DFT results

Calculations on a hydroxyl's O at interstitial H (charge +1) in amorphous multicomponent oxide with In, Ga and Zn cations in a mole ratio of 5:1:3 with r2SCAN ΔSCF (remark: a learned potential made the glass; some sites aren't minima in HSE06; some sites include a lasting rearrangement of the glass) yield a scatter (1σ) of the core-level O 1s binding-energy shift (over 16 sites) of 0.41 eV.
Calculations on the O atom (of those within 4 Å) whose 1s level changes most at an O vacancy holding one H (charge -1; with two electrons trapped on metals) in amorphous oxide of In and Ga in the atomic ratio 3:1 with HSE06 ΔSCF on r2SCAN geometries (remark: not checked against measurements; a learned potential made the glass; most sites may ionize in a larger cell; some sites include a lasting rearrangement of the glass; most sites are probably less stable than at charge +1) yield a scatter (1σ) of the core-level O 1s binding-energy shift (over 9 sites) of 0.44 eV.
With HSE06 ΔSCF on r2SCAN geometries, we obtain for the O atom (of those within 4 Å) whose 1s level changes most at interstitial H (charge -1) in amorphous In-Ga-Zn oxide (In:Ga:Zn = 1:3:2) (remark: not checked against measurements; a learned potential made the glass; some sites aren't minima in HSE06; some sites include a lasting rearrangement of the glass; most sites probably have a lower form) a scatter (1σ) of the core-level O 1s binding-energy shift (over 20 sites) of 0.41 eV.
With LAK ΔSCF on r2SCAN geometries, we obtain for a hydroxyl's O at interstitial H (charge -1; with two electrons trapped on metals) in amorphous oxide of Ga and Zn in the atomic ratio 2:1 (remark: a learned potential made the glass; most sites include a lasting rearrangement of the glass; most sites are probably less stable than at charge +1) a scatter (1σ) of the core-level O 1s binding-energy shift (over 6 sites) of 0.50 eV.
Calculations on the O atom (of those within 4 Å) whose 1s level changes most at an O vacancy (charge +2) in amorphous oxide of Ga and Zn in the atomic ratio 1:1 with HSE06 ΔSCF on r2SCAN geometries (remark: not checked against measurements; a learned potential made the glass; some sites include a lasting rearrangement of the glass) yield a scatter (1σ) of the core-level O 1s binding-energy shift (over 8 sites) of 0.77 eV.
With r2SCAN ΔSCF, we obtain for the O atom (of those within 4 Å) whose 1s level changes most at interstitial H (charge -1) in amorphous oxide of In and Zn in the atomic ratio 2:1 (remark: not checked against measurements; a learned potential made the glass; some sites aren't minima in HSE06; most sites probably have a lower form) a scatter (1σ) of the core-level O 1s binding-energy shift (over 8 sites) of 0.27 eV.
Calculations on a hydroxyl's O at interstitial H (charge +1) in amorphous multicomponent oxide with In, Ga and Zn cations in a mole ratio of 2:1:3 with LAK ΔSCF on r2SCAN geometries (remark: a learned potential made the glass; some sites include a lasting rearrangement of the glass) yield a scatter (1σ) of the core-level O 1s binding-energy shift (over 8 sites) of 0.48 eV.
With HSE06 ΔSCF on r2SCAN geometries, we obtain for a hydroxyl's O at interstitial H (charge +1) in amorphous InGaZnO4 of low density (5.24 g/cm³) (remark: a learned potential made the glass; some sites aren't minima in HSE06; some sites include a lasting rearrangement of the glass) a scatter (1σ) of the core-level O 1s binding-energy shift (over 31 sites) of 0.47 eV.
Calculations on a hydroxyl's O at an O vacancy holding two H (charge +2) in amorphous multicomponent oxide with In, Ga and Zn cations in a mole ratio of 2:1:1 with HSE06 ΔSCF on r2SCAN geometries (remark: a learned potential made the glass; some sites include a lasting rearrangement of the glass) yield a scatter (1σ) of the core-level O 1s binding-energy shift (over 7 sites) of 0.40 eV.
Calculations on the O atom (of those within 4 Å) whose 1s level changes most at an O vacancy holding one H (charge +1) in amorphous In-Ga-Zn oxide (In:Ga:Zn = 4:1:1) with r2SCAN ΔSCF (remark: not checked against measurements; a learned potential made the glass; some sites include a lasting rearrangement of the glass) yield a scatter (1σ) of the core-level O 1s binding-energy shift (over 12 sites) of 0.31 eV.
Calculations on the O atom (of those within 4 Å) whose 1s level changes most at an O vacancy (charge +2) in amorphous oxide of Ga and Zn in the atomic ratio 5:1 with r2SCAN ΔSCF (remark: not checked against measurements; a learned potential made the glass; some sites include a lasting rearrangement of the glass) yield a scatter (1σ) of the core-level O 1s binding-energy shift (over 7 sites) of 0.58 eV.
With HSE06 ΔSCF on r2SCAN geometries, we obtain for the O atom (of those within 4 Å) whose 1s level changes most at an O vacancy (charge +2) in amorphous multicomponent oxide with In, Ga and Zn cations in a mole ratio of 1:4:1 (remark: not checked against measurements; a learned potential made the glass; some sites include a lasting rearrangement of the glass) a scatter (1σ) of the core-level O 1s binding-energy shift (over 8 sites) of 0.61 eV.
Calculations on a hydroxyl's O at interstitial H (charge -1; with two electrons trapped on metals) in amorphous multicomponent oxide with In, Ga and Zn cations in a mole ratio of 2:1:2 with r2SCAN ΔSCF (remark: a learned potential made the glass; most sites may ionize in a larger cell; some sites aren't minima in HSE06; most sites include a lasting rearrangement of the glass; most sites are probably less stable than at charge +1) yield a scatter (1σ) of the core-level O 1s binding-energy shift (over 16 sites) of 0.47 eV.
Calculations on the O atom (of those within 4 Å) whose 1s level changes most at an O vacancy holding one H (charge +1) in amorphous multicomponent oxide with In, Ga and Zn cations in a mole ratio of 4:2:3 with r2SCAN ΔSCF (remark: not checked against measurements; a learned potential made the glass; some sites include a lasting rearrangement of the glass) yield a scatter (1σ) of the core-level O 1s binding-energy shift (over 18 sites) of 0.36 eV.
Calculations on a hydroxyl's O at an O vacancy holding two H (charge +2) in amorphous In2O3 with LAK ΔSCF on r2SCAN geometries (remark: a learned potential made the glass) yield a scatter (1σ) of the core-level O 1s binding-energy shift (over 4 sites) of 0.43 eV.
Calculations on the O atom (of those within 4 Å) whose 1s level changes most at an O vacancy holding one H (charge +1) in amorphous oxide of In and Zn in the atomic ratio 1:5 with r2SCAN ΔSCF (remark: not checked against measurements; a learned potential made the glass; some sites include a lasting rearrangement of the glass) yield a scatter (1σ) of the core-level O 1s binding-energy shift (over 6 sites) of 0.48 eV.
Calculations on the O atom (of those within 4 Å) whose 1s level changes most at an O vacancy (charge +2) in amorphous-phase Ga₂O₃ with LAK ΔSCF on r2SCAN geometries (remark: not checked against measurements; a learned potential made the glass; some sites aren't minima in HSE06; some sites include a lasting rearrangement of the glass) yield a scatter (1σ) of the core-level O 1s binding-energy shift (over 16 sites) of 0.26 eV.
With HSE06 ΔSCF on r2SCAN geometries, we obtain for a hydroxyl's O at interstitial H (charge +1) in amorphous oxide of In and Zn in the atomic ratio 1:1 (remark: a learned potential made the glass; some sites aren't minima in HSE06; most sites include a lasting rearrangement of the glass) a scatter (1σ) of the core-level O 1s binding-energy shift (over 15 sites) of 0.49 eV.
Calculations on a hydroxyl's O at interstitial H (charge +1) in amorphous In-Ga-Zn oxide (In:Ga:Zn = 2:2:1) with HSE06 ΔSCF on r2SCAN geometries (remark: a learned potential made the glass; some sites include a lasting rearrangement of the glass) yield a scatter (1σ) of the core-level O 1s binding-energy shift (over 32 sites) of 0.37 eV.
With r2SCAN ΔSCF, we obtain for the O atom (of those within 4 Å) whose 1s level changes most at an O vacancy (charge +2) in amorphous oxide of Ga and Zn in the atomic ratio 1:2 (remark: not checked against measurements; a learned potential made the glass; most sites include a lasting rearrangement of the glass) a scatter (1σ) of the core-level O 1s binding-energy shift (over 7 sites) of 0.42 eV.
With r2SCAN ΔSCF, we obtain for the O atom (of those within 4 Å) whose 1s level changes most at an O vacancy holding one H (charge -1; with two electrons trapped on metals) in amorphous In-Zn oxide (In:Zn = 1:2) (remark: not checked against measurements; a learned potential made the glass; most sites may ionize in a larger cell; most sites are probably less stable than at charge +1) a scatter (1σ) of the core-level O 1s binding-energy shift (over 4 sites) of 0.62 eV.
Calculations on a hydroxyl's O at interstitial H (charge +1) in amorphous multicomponent oxide with In, Ga and Zn cations in a mole ratio of 2:3:1 with HSE06 ΔSCF on r2SCAN geometries (remark: a learned potential made the glass; some sites include a lasting rearrangement of the glass) yield a scatter (1σ) of the core-level O 1s binding-energy shift (over 8 sites) of 0.37 eV.
Calculations on a hydroxyl's O at interstitial H (charge +1) in amorphous oxide of In and Zn in the atomic ratio 5:1 with r2SCAN ΔSCF (remark: a learned potential made the glass) yield a scatter (1σ) of the core-level O 1s binding-energy shift (over 8 sites) of 0.34 eV.
Calculations on the O atom (of those within 4 Å) whose 1s level changes most at an O vacancy (charge +2) in amorphous oxide of In and Ga in the atomic ratio 1:5 with HSE06 ΔSCF on r2SCAN geometries (remark: not checked against measurements; a learned potential made the glass; some sites aren't minima in HSE06; some sites include a lasting rearrangement of the glass) yield a scatter (1σ) of the core-level O 1s binding-energy shift (over 8 sites) of 0.73 eV.
Calculations on the O atom (of those within 4 Å) whose 1s level changes most at an O vacancy holding one H (charge +1) in amorphous oxide of In and Ga in the atomic ratio 1:1 with HSE06 ΔSCF on r2SCAN geometries (remark: not checked against measurements; a learned potential made the glass; some sites include a lasting rearrangement of the glass) yield a scatter (1σ) of the core-level O 1s binding-energy shift (over 12 sites) of 0.28 eV.
Calculations on a hydroxyl's O at interstitial H (charge +1) in amorphous multicomponent oxide with In, Ga and Zn cations in a mole ratio of 3:1:1 with LAK ΔSCF on r2SCAN geometries (remark: a learned potential made the glass; some sites include a lasting rearrangement of the glass) yield a scatter (1σ) of the core-level O 1s binding-energy shift (over 16 sites) of 0.42 eV.
Calculations on the O atom (of those within 4 Å) whose 1s level changes most at an O vacancy holding one H (charge +1) in amorphous multicomponent oxide with In, Ga and Zn cations in a mole ratio of 10:1:1 with LAK ΔSCF on r2SCAN geometries (remark: not checked against measurements; a learned potential made the glass) yield a scatter (1σ) of the core-level O 1s binding-energy shift (over 12 sites) of 0.34 eV.
With LAK ΔSCF on r2SCAN geometries, we obtain for a hydroxyl's O at an O vacancy holding two H (charge +2) in amorphous In-Ga-Zn oxide (In:Ga:Zn = 3:1:2) (remark: a learned potential made the glass; some sites include a lasting rearrangement of the glass) a scatter (1σ) of the core-level O 1s binding-energy shift (over 5 sites) of 0.39 eV.